crystal  space group  system  method  remark  highest optical phonon frequency at Γ [1/cm]
Na3H2F  Immm  pressure: 1.5 GPa  MACE-MPA-0 (machine-learned potential)  without LO-TO splitting  849